{"formula": "ordered LaZn2Ge0.5Si1.5", "sg": "P-4m2", "xc": "DFT (r2SCAN)", "mean interband ε2 from 800 to 2500 nm": 34}
{"formula": "CaGa4", "sg": "C2/m", "xc": "DFT (r2SCAN)", "mean interband ε2 from 800 to 2500 nm": 47}
{"formula": "MnRhZn6", "sg": "P-6m2", "xc": "DFT (r2SCAN)", "mean interband ε2 from 800 to 2500 nm": 36}
{"formula": "Pt2AgAu", "sg": "C2/m", "xc": "DFT (r2SCAN)", "mean interband ε2 from 800 to 2500 nm": 32}